Computed values

## 1,3-dimethylimidazol-2-ylidene adsorbed on hydroxylated monoclinic ZrO2(-111), with 4.5 bridging OH per nm², coverage 0.75 per nm², intact
HSE06-D3//r2SCAN+rVV10 results
remark: not checked against measurements; a bond of the surface opens
E_ad (negative values indicate attraction to the surface): -1.71 eV

## GaMe3 adsorbed on bare anatase TiO2(101), coverage 0.86 per nm², intact
rev-vdW-DF2//r2SCAN+rVV10 results
remark: not checked against measurements
E_ad (negative values indicate attraction to the surface): -0.85 eV

## Ta(NMe2)5 adsorbed on Si(100)-(2×1), with one H on each dimer atom, coverage 0.85 per nm², intact
HSE06-D3//r2SCAN+rVV10 results
remark: not checked against measurements
E_ad (negative values indicate attraction to the surface): -0.95 eV

## iPrOH adsorbed on a free monolayer of WSe2, coverage 0.66 per nm², intact
HSE06-D3//r2SCAN+rVV10 results
remark: not checked against measurements
E_ad (negative values indicate attraction to the surface): -0.45 eV

## SF6 adsorbed on unsupported graphene, coverage 0.77 per nm², intact
rev-vdW-DF2//r2SCAN+rVV10 results
remark: not checked against measurements
E_ad (negative values indicate attraction to the surface): -0.20 eV

## NH3 adsorbed on Ru(0001) precovered with 2.0 tmm per nm², 1.02 nm² cell, tmm: trimethylenemethane
RPBE//rev-vdW-DF2 results
remark: the same calculation in rev-vdW-DF2 missed its lab check on clean surfaces
adsorption energy, with more negative values meaning stronger binding: -0.32 eV
ΔΔE_ads vs. clean surface (positive = weaker binding): 0.32 eV

## SiMe3F adsorbed on bare Ge(100), with buckled dimers (p(2×2)), coverage 0.78 per nm², intact
ωB97M-V//r2SCAN+rVV10 results
remark: the same calculation in r2SCAN+rVV10 missed its lab check
E_ad (negative values indicate attraction to the surface): -0.72 eV

## acetic acid adsorbed on hydroxylated α-Al2O3(0001), with 15.3 bridging OH per nm², coverage 0.73 per nm², intact
RPA+rSE@PBEsol//r2SCAN+rVV10 results
remark: not checked against measurements
E_ad (negative values indicate attraction to the surface): -0.93 eV

## RuCp2 adsorbed on Ir(111), with a quarter layer of O in fcc hollows (2×2), coverage 0.98 per nm², intact
r2SCAN+rVV10 results
remark: not checked against measurements; partly dissociated, with a bond stretched by over 18%
E_ad (negative values indicate attraction to the surface): -1.25 eV

## acetic acid adsorbed on GaN(0001), with OH on three in four of the top Ga atoms and H2O on the rest, coverage 0.95 per nm², intact
HSE06-D3//r2SCAN+rVV10 results
remark: not checked against measurements; the slab has an unscreened polarization field; the surface is metastable, as it has a lower form
E_ad (negative values indicate attraction to the surface): -0.83 eV

## CO adsorbed on H-terminated 4H-SiC(0001), with one H on each top Si atom, coverage 1.02 per nm², intact
r2SCAN+rVV10 results
remark: not checked against measurements
E_ad (negative values indicate attraction to the surface): -0.07 eV

## Al(CH3)2Cl adsorbed on Al/Co-terminated CoAl(110) precovered with 1.9 (EtCp) per nm², 1.6 nm² cell
RPBE//rev-vdW-DF2 results
remark: the same calculation in rev-vdW-DF2 missed its lab check on clean surfaces; the program warned about an electronic state; it may split as it lands
adsorption energy, with more negative values meaning stronger binding: -0.23 eV

## cyclo[CH(SiCl3)CHCHCHCH] adsorbed on Si-terminated hexagonal MoSi2(10-11)
rev-vdW-DF2 results
remark: this method missed its lab check
adsorption energy, with more negative values meaning stronger binding: -1.38 eV
formation energy (gas-phase reference states: HCl, SiH4, CH4, H2): 2.05 eV

## Ga(iPr)3 adsorbed on bare Cu(111), coverage 0.67 per nm², intact
r2SCAN+rVV10 results
remark: this method missed its lab check; at best metastable, as a reacted form is lower in r2SCAN+rVV10
E_ad (negative values indicate attraction to the surface): -1.35 eV

## Mo(N(CH3)2)4 adsorbed on Mo(110) precovered with 11.4 H per nm², 1.75 nm² cell
RPBE//rev-vdW-DF2 results
remark: the same calculation in rev-vdW-DF2 missed its lab check on clean surfaces
adsorption energy, with more negative values meaning stronger binding: 0.43 eV

## SiMe3Cl adsorbed on bare monoclinic HfO2(001), coverage 0.95 per nm², intact
HSE06-D3//r2SCAN+rVV10 results
remark: not checked against measurements; the surface is metastable, as it has a lower form; at best metastable, as a reacted form is lower in r2SCAN+rVV10; a bond of the surface opens
E_ad (negative values indicate attraction to the surface): -1.56 eV

## CO adsorbed on the Rh(111) surface precovered with 6.0 × 10^14 O atoms/cm², 1.01 nm² cell
r2SCAN+rVV10//rev-vdW-DF2 results
remark: the same calculation in rev-vdW-DF2 missed its lab check on clean surfaces; the slab's lower magnetic state isn't used
adsorption energy, with more negative values meaning stronger binding: -2.12 eV
ΔΔE_ads vs. clean surface (positive = weaker binding): 0.18 eV

## MeNH2 adsorbed on bare TiN(100), coverage 0.86 per nm², intact
r2SCAN+rVV10 results
remark: this method missed its lab check; the program warned about an electronic state
E_ad (negative values indicate attraction to the surface): -1.12 eV

## RuCp2 adsorbed on α-cristobalite SiO2(101) with 2.4 OSiMe3 and 2.4 OH per nm², coverage 0.61 per nm², intact
RPBE-D3//r2SCAN+rVV10 results
remark: not checked against measurements; one of several forms of this termination
E_ad (negative values indicate attraction to the surface): -0.51 eV

## RuCpEt(CO)2 adsorbed on bare monoclinic WO3(001), coverage 0.92 per nm², intact
RPBE-D3//r2SCAN+rVV10 results
remark: not checked against measurements
E_ad (negative values indicate attraction to the surface): -0.76 eV

## SiHMe3 adsorbed on bare Co(0001), coverage 1.19 per nm², intact
vdW-DF2 results
remark: the same calculation in r2SCAN+rVV10 missed its lab check; at best metastable, as a reacted form is lower in r2SCAN+rVV10
E_ad (negative values indicate attraction to the surface): -0.35 eV

## CH3 adsorbed on Al/Ni-terminated NiAl(110) precovered with 5.3 CH3 per nm², 0.94 nm² cell
optB88-vdW//rev-vdW-DF2 results
remark: the same calculation in rev-vdW-DF2 missed its lab check on clean surfaces
adsorption energy, with more negative values meaning stronger binding: -1.70 eV
ΔΔE_ads vs. clean surface (positive = weaker binding): -0.11 eV

## SiI2 adsorbate on the silicon-terminated (111) face of TiSi2 in the C54 structure
optB88-vdW//rev-vdW-DF2 results
remark: the same calculation in rev-vdW-DF2 missed its lab check; some starts fell apart, so it may be short-lived
adsorption energy, with more negative values meaning stronger binding: -2.17 eV
E_form (ref. HI(g), SiH4(g), H2(g)): -2.30 eV

## HI adsorbed on Si-terminated Mo5Si3(110)
optB88-vdW//rev-vdW-DF2 results
remark: the same calculation in rev-vdW-DF2 missed its lab check; some starts fell apart, so it may be short-lived
adsorption energy, with more negative values meaning stronger binding: -0.49 eV

## Al(acac)(CH3)2 adsorbed on Ni(111), acac: acetylacetonate
optB88-vdW//rev-vdW-DF2 results
remark: the same calculation in rev-vdW-DF2 missed its lab check; some starts fell apart, so it may be short-lived
adsorption energy, with more negative values meaning stronger binding: -1.36 eV
formation energy w.r.t. Al(s) + CH4(g) + H2O(g) + H2(g): 2.95 eV

## SiH2F2 adsorbed on Si-terminated Mo3Si(110)
rev-vdW-DF2 results
remark: this method missed its lab check
adsorption energy, with more negative values meaning stronger binding: -1.46 eV
E_form (ref. HF(g), SiH4(g), H2(g)): -3.93 eV

## Al(CH3)3 adsorbed on Al-terminated θ-CuAl2(001) precovered with 15.7 Al per nm², 1.46 nm² cell
optB88-vdW//rev-vdW-DF2 results
remark: the same calculation in rev-vdW-DF2 missed its lab check on clean surfaces; the surface itself rearranges; an adsorbed state may be short-lived
adsorption energy, with more negative values meaning stronger binding: -0.95 eV
ΔΔE_ads vs. clean surface (positive = weaker binding): 0.08 eV

## AlMe2Cl adsorbed on bare RuAl(110), coverage 1.00 per nm², intact
rev-vdW-DF2 results
remark: the same calculation in r2SCAN+rVV10 missed its lab check; counts from the monomer, though the vapour can be largely dimers; at best metastable, as a reacted form is lower in r2SCAN+rVV10
E_ad (negative values indicate attraction to the surface): -1.94 eV

## Al(acac)(CH₃)₂ on the Al/Rh-terminated RhAl(110) surface, acac: acetylacetonate
r2SCAN+rVV10//rev-vdW-DF2 results
remark: the same calculation in rev-vdW-DF2 missed its lab check
adsorption energy, with more negative values meaning stronger binding: -1.85 eV
formation energy w.r.t. Al(s) + CH4(g) + H2O(g) + H2(g): 3.52 eV

## pyridine adsorbed on fluorinated bixbyite Y2O3(111), with 3.1 bridging F per nm², coverage 0.52 per nm², intact
RPBE-D3//r2SCAN+rVV10 results
remark: not checked against measurements
E_ad (negative values indicate attraction to the surface): -1.18 eV

## NH2 adsorbed on amorphous Si3N4 with 4.3 NH2 and 4.3 NH per nm², coverage 0.86 per nm², intact
ωB97M-V//r2SCAN+rVV10 results
remark: not checked against measurements; one small patch, and a learned potential made the glass; the surface is metastable, as it has a lower form; a bond of the surface opens
E_ad (negative values indicate attraction to the surface): -1.55 eV

## Si-terminated IrSi(011) slab (axes b < a < c) carrying adsorbed CH3NCH2
optB88-vdW//rev-vdW-DF2 results
remark: the same calculation in rev-vdW-DF2 missed its lab check
adsorption energy, with more negative values meaning stronger binding: -1.64 eV
E_form (ref. CH4(g), NH3(g), H2(g)): 1.41 eV